First-principles data

[r2SCAN+rVV10] Li-Ga co-doped wurtzite ZnO with 4.17% Li and 4.17% Ga on the cation sites, stress-free, one quasi-random Zn44Li2Ga2O48 cell (remark: not checked against measurements): v_L along c at constant D = 6.43 km/s